DFT-PBEsol predicts that SrAu$_5$ intermetallic (#191) has a calculated band gap of 0.0 eV.

PET-MAD-S 1.6 (machine-learned potential) predicts that $\mathrm{Ta_{i}}^{×}$ in TaNbN (tantalum niobium nitride) (#8) (27-atom cell, μ$_i$ = μ$_i$(pure element)) has an E$_f$ of 8.5 eV.

DFT-PBEsol gives $\mathrm{S_{Pt}}^{×}$ in tetragonal platinous sulfide (32-atom supercell at -1% equibiaxial strain parallel to (001), Pt-rich growth conditions) an E$_f$ of 2.3 eV.

PBE+D3 predicts that $\mathrm{In_{Ag}}$ in La$_2$AgCuSi$_2$ (lanthanum silver copper silicide) (#187) (substituted fraction x = 1/4) (remark: doubtful: it includes the strain energy of another functional's geometry) has an energy of substitution of -0.2 eV.